Simulation summary

O vacancy with added S near the interface of SiO2 on Si3N4, a-Si3N4 side of interface 1, d = 0.2 Å
functional: HISS
remark: one site in one model; not checked against measurements
passivation reaction energy (negative if exothermic) exchanging atoms with orthorhombic S8 (Fermi level at mid-gap of amorphous Si3N4): -1.48 eV
H2S passivation energy with H2 as by-product, negative when exothermic, Fermi level mid-gap in amorphous Si3N4: -0.98 eV

amorphous HfO2 with 6.7×10¹⁴ OH/cm², reaction O-H* + Hf(OtBu)4 → O-Hf(OtBu)3* + tBuOH (Hf(OtBu)4 = tetrakis(tert-butoxo)hafnium) at a full inhibitor layer of bis(dimethylamino)dimethylsilane (bound by SiMe2(NMe2)2 + H* → SiC4H12N* + C2H7N; 1.7 per nm²), less one molecule per cell,, simulation cell cross-section 1.19 nm²
functional: rev-vdW-DF2//r2SCAN+rVV10
remark: not checked against measurements; crowded by its periodic images; one patch of a glass that a learned potential made
activation barrier from the adsorbed state: 0.58 eV

amorphous InGaZnO4 of low density (5.24 g/cm³), O atom (bonded to 1 In and 2 Ga; 3.59 Å from the defect) at interstitial H (charge -1; as a hydroxyl; nearest metals Ga at 2.3 Å, Zn at 2.6 Å, Ga at 2.7 Å, Ga at 3.0 Å and In at 3.6 Å)
functional: LAK on r2SCAN geometries
remark: such values missed their lab check; a learned potential made the glass; metals trap two of the electrons, and in HSE06 such forms are almost never as stable as charge +1
¹⁷O quadrupole coupling C_Q (eQV_zz/h): 4.59 MHz

TiB2 (space group P6/mmm), H migration by the interstitial mechanism, no tunneling, direction unspecified
functional: r2SCAN + harmonic transition-state theory
remark: not checked against measurements
diffusion isotope effect D_D/D_H (T = 100 °C): 0.77
diffusion isotope effect D_D/D_H (T = 400 °C): 0.76
diffusion isotope effect D_D/D_H (T = 800 °C): 0.73